Simulation summary

Ge1 Si1 W1 [Cmmm, No. 65] was studied in PET-OMAD-S (machine-learned potential), where its Voigt–Reuss–Hill shear modulus equals 153.3 GPa, its isotropic Young's modulus in the Voigt–Reuss–Hill (VRH) scheme equals 366.9 GPa, its Poisson's ratio from the Hill-averaged bulk and shear moduli equals 0.196, its polycrystalline longitudinal sound velocity equals 6.037 km s⁻¹, its v<sub>t</sub> (polycrystal) equals 3.711 km s⁻¹ and its Debye temperature Θ<sub>D</sub> from the average sound velocity equals 504.1 K.